Computed values

[r2SCAN] SnGeO3 (space group No. 148) (remark: has imaginary modes): most imaginary phonon frequency = -31 cm-1, highest phonon frequency = 883 cm-1
[r2SCAN] Ga16Ru7Hf6 (space group No. 225) (remark: has imaginary modes): most imaginary phonon frequency = -47 cm-1, highest phonon frequency = 276 cm-1
[r2SCAN+rVV10] PdY2BaSe4 (space group No. 63) (remark: has imaginary modes): most imaginary phonon frequency = -10 cm-1, highest phonon frequency = 235 cm-1, highest longitudinal phonon frequency at gamma = 235 cm-1
[r2SCAN+U] NiGd2O4 (space group No. 139) (remark: has imaginary modes): most imaginary phonon frequency = -183 cm-1, highest phonon frequency = 802 cm-1, highest longitudinal phonon frequency at gamma = 789 cm-1
[r2SCAN] TaPr3O7 (space group No. 63) (remark: has imaginary modes): most imaginary phonon frequency = -73 cm-1, highest phonon frequency = 857 cm-1
[r2SCAN+U] AlFeMg14O16 (space group No. 47) (remark: has imaginary modes): most imaginary phonon frequency = -44 cm-1, highest phonon frequency = 778 cm-1, highest longitudinal phonon frequency at gamma = 767 cm-1
[r2SCAN+U] Sr3CrNb2O9 (space group P-3m1) (remark: has imaginary modes): most imaginary phonon frequency = -91 cm-1
[r2SCAN+rVV10] Sn3SrTe4 (space group No. 123) (remark: has imaginary modes): most imaginary phonon frequency = -46 cm-1, highest phonon frequency = 165 cm-1, highest longitudinal phonon frequency at gamma = 160 cm-1
[r2SCAN] Ba3SnNb2O9 (space group P-3m1) (remark: has imaginary modes): most imaginary phonon frequency = -154 cm-1, highest phonon frequency = 777 cm-1, highest longitudinal phonon frequency at gamma = 766 cm-1
[r2SCAN] Y2Ba3O6 (space group No. 139) (remark: has imaginary modes): most imaginary phonon frequency = -83 cm-1, highest phonon frequency = 662 cm-1, highest longitudinal phonon frequency at gamma = 647 cm-1
[r2SCAN] Ba3Nb6Si4O26 (space group P-62m) (remark: has imaginary modes): most imaginary phonon frequency = -160 cm-1, highest phonon frequency = 1225 cm-1, highest longitudinal phonon frequency at gamma = 1224 cm-1
[r2SCAN] langasite-type Zn3La3Ge2SbO14 (remark: has imaginary modes): most imaginary phonon frequency = -57 cm-1, highest phonon frequency = 794 cm-1, highest longitudinal phonon frequency at gamma = 794 cm-1
[r2SCAN] AgInF5 (space group Immm) (remark: has imaginary modes): most imaginary phonon frequency = -138 cm-1, highest phonon frequency = 640 cm-1, highest longitudinal phonon frequency at gamma = 640 cm-1
[r2SCAN] PdCuLa2O6 (space group No. 14) (remark: has imaginary modes): most imaginary phonon frequency = -75 cm-1
[r2SCAN] Al3LuPb2O8 (space group No. 224) (remark: has imaginary modes): most imaginary phonon frequency = -97 cm-1, highest phonon frequency = 1018 cm-1
[r2SCAN] zinc tetraphosphide (space group No. 14) (remark: has imaginary modes): most imaginary phonon frequency = -27 cm-1, highest phonon frequency = 494 cm-1